DFT results

Calculations on the reaction [C2H2N3]* + Ru(tmm)(CO)3 → [C2H2N3]Ru(tmm)(CO)2* + CO (Ru(tmm)(CO)3 = tricarbonyl(trimethylenemethane)ruthenium) at a full inhibitor layer of 1,2,4-triazole (bound by triazole + OH* → C2H2N3* + H2O; 3.4 per nm²), less one molecule per cell, on amorphous SiO2 with 4.1 OH per nm² (1.45 nm² cell) with r²SCAN+rVV10 (remark: not checked against measurements; from a constrained structure, not a true saddle; one patch of a glass that a learned potential made; the slab has a lower form) yield an E<sub>TS</sub> relative to the separated reactants of 1.28 eV and an activation energy from the adsorbed state of 1.95 eV.

With PBE0-D3(BJ)//ωB97X-D3(BJ), we obtain for F atom elimination from RuH<sub>2</sub>F<sub>2</sub> upon gas-phase electron capture to leave the RuH<sub>2</sub>F⁻ anion (remark: not checked against measurements) a minimum energy thermochemically required for the reaction at 0 K of 2.79 eV.

With LAK on r²SCAN geometries, we obtain for an O atom (bonded to 2 In, 1 Ga and 1 Zn at 1.92 to 2.19 Å) in amorphous In-Ga-Zn-O (In:Ga:Zn = 2:2:1) (defect-free, quenched sample 5) (remark: such values missed their lab check; a learned potential made the glass; the sign means little, as η is near 1) a nuclear quadrupole coupling constant C_Q of ¹⁷O of -1.87 MHz.

Calculations on the elementary step MoOCl<sub>4</sub>* + SiH<sub>3</sub>* → MoOCl<sub>3</sub>* + SiH<sub>3</sub>Cl* on Si-terminated Mo<sub>5</sub>Si<sub>3</sub>(110) with harmonic transition-state theory on r²SCAN+rVV10//rev-vdW-DF2 (remark: the same calculation in rev-vdW-DF2 missed its lab check on barriers; a bond is so stretched that an adsorbate may be little more than its pieces; further bonds break past the saddle) yield a log10 of the reverse rate coefficient in s⁻¹ per surface site at 300 °C, for unit coverages of the reacting species of -5.6.

With rev-vdW-DF2, we obtain for SiClI<sub>3</sub> on Si-terminated TaSi<sub>2</sub>(10-12) a change in zero-point vibrational energy (ZPVE) upon adsorption of 0.01 eV, a Bader net charge Q<sub>ads</sub> of -0.04 e, a work function change upon adsorption at one adsorbate per 1.53 nm² of -0.36 eV and a highest-frequency harmonic mode of the adsorbate of 528 1/cm.

With harmonic transition-state theory on optB88-vdW//rev-vdW-DF2, we obtain for the Langmuir–Hinshelwood reaction between N2H4* and Cl* giving NH2NH* and HCl* on Mo/N-terminated beta-Mo2N(001) (remark: the same calculation in rev-vdW-DF2 missed its lab check on barriers; no saddle, and the path may rise further) a log10 of the reverse rate coefficient in s⁻¹ per surface site at 300 °C, for unit coverages of the reacting species of 11.5.

Calculations on a periodic (001) heterostructure of rutile-structured TiO<sub>2</sub> and SnO<sub>2</sub> (2 and 2 cation planes in turn, stress-free, space group P-421m, the ideal rutile cell's axes a ≤ b) with LDA (remark: not checked against measurements) yield a unit cell parameter a of 4.632 Å, a lattice parameter b of 4.632 Å, a lattice parameter c of 3.074 Å and a V/Z of 32.98 Å^3.

Calculations on the aqueous reaction in which HO<sub>2</sub>⁻ oxidizes the silicon–silicon bond of Si(OH)F-Si on an edge of the hydrogen-capped ten-silicon cage representing the silicon (100) face (3 further explicit waters, etchant at 1 mol/L, multistep oxidation) with r²SCAN-D4/SMD//B3LYP-D4 (remark: this method missed its lab check) yield a ΔG of the reactant complex vs. separated reactants (25 °C) of -28.4 kJ/mol, a relative Gibbs energy of the intermediate adduct (25 °C, separated reactants taken as zero) of -28.8 kJ/mol, a Gibbs free energy of TS2 (Si–O formation, Si–Si and O–O cleavage, H transfer) relative to the separated reactants at 25 °C of -41.5 kJ/mol and a relative free energy of the product complex (PC) at 25 °C, with the sum of the isolated reactants set to zero of -533.0 kJ/mol.